Calculated properties

According to transition-state theory on HSE06-D3(BJ)//r2SCAN+rVV10, Mo(CO)6 adsorbed on a full inhibitor layer of benzotriazole (bound by benzotriazole + NH2* → C6H4N3* + NH3; 3.4 per nm²), less one molecule per cell, on a-Si3N4 surface bearing 4.3 NH2 groups and 4.3 NH groups per nm² (supercell area 1.16 nm², p_gas = 10 Pa) (remark: not checked against measurements; one patch of a glass that a learned potential made; the slab has a lower form; with estimated vibrations) has a log10 θeq of the intact molecule at 250 °C, neglecting reactions of -6.2.
According to transition-state theory on HSE06-D3(BJ)//r2SCAN+rVV10, RuO4 adsorbed on a full inhibitor layer of butanoic acid (bound by nPrCOOH + OH* → C4H7O2* + H2O; 3.4 per nm²) on amorphous SiO2 with 4.1 OH per nm² (1.45 nm² cell, gas at 10 Pa) (remark: not checked against measurements; one patch of a glass that a learned potential made; the slab has a lower form; with estimated vibrations) has a log10 θeq of the intact molecule at 250 °C, neglecting reactions of -7.1.
According to transition-state theory on optB88-vdW//r2SCAN+rVV10, tetrakis(dimethylamido)hafnium adsorbed on a full inhibitor layer of butylamine (bound by BuNH2 → C4H10N* + ½ H2; 6.1 per nm²), less one molecule per cell, on pristine W(110) (supercell area 1.48 nm², p_gas = 10 Pa) (remark: not checked against measurements; with estimated vibrations) has a log10 θeq of the intact molecule at 250 °C, neglecting reactions of -8.1.
At the transition-state theory on r2SCAN+rVV10 level, tricarbonyl(trimethylenemethane)ruthenium adsorbed on a full inhibitor layer of trimethylamine (bound by NMe3 → C3H8N* + ½ H2; 3.2 per nm²) on bare Ru(0001) (1.57 nm² cell, gas at 10 Pa) (remark: not checked against measurements; it binds more strongly between the inhibitors; rates may be too high at low temperature; with estimated vibrations) shows a log10 θeq of the intact molecule at 250 °C, neglecting reactions of -7.8.